We ran HSE06 on rhombohedral Lu2SiS [R-3m, No. 166] and found that its calculated VBM–CBM gap is 0.00 eV.
We ran DSH on orthorhombic Mg2SnZn2Te5 [Imm2, No. 44] (on the lattice of Cd2SnZn2Te5) and found that its calculated VBM–CBM gap is 1.73 eV.
We ran LDA on rhombohedral CaSnSe2 [R-3m, No. 166] and found that its calculated VBM–CBM gap is 0.84 eV.
We ran BEEF-vdW on tetragonal Cu2HgPbTe4 [I-42m, No. 121] and found that its calculated VBM–CBM gap is 0.00 eV.
When tetragonal LaCr2Si2C [P4/mmm, No. 123] (+0.5% uniaxial strain along [001]) is calculated with PBEsol+DMFT, the calculated VBM–CBM gap is 0.00 eV.
When tetragonal Nb2Mo [I4/mmm, No. 139] is calculated with HSE06, the calculated VBM–CBM gap is 0.00 eV.
When BiSBr [P21/m] is calculated with evGW@r2SCAN, the calculated VBM–CBM gap is 2.63 eV. In experiments on BiSBr (SbSI type, Pnma), the band gap is 1.88 eV.
When trigonal In3PSb2 [P3m1, No. 156] is calculated with rMS-RPBEl, the calculated VBM–CBM gap is 0.00 eV.
When half-Heusler ScAuSn [F-43m] (-2% uniaxial strain along [001]) is calculated with HSE06, the calculated VBM–CBM gap is 0.20 eV.
We ran DD-RSH-CAM on wurtzite ZnO [P63mc] and found that its calculated VBM–CBM gap is 4.01 eV. When ZnO (P63mc) is measured, the band gap is 3.2 eV (bulk).
We ran DD-PBE0 on CaMgHf2O6 [Imm2] and found that its calculated VBM–CBM gap is 6.16 eV.
When Ga6N2P3As [P3m1] (+2% biaxial strain in the (0001) plane) is calculated with r2SCAN-L, the calculated VBM–CBM gap is 0.00 eV.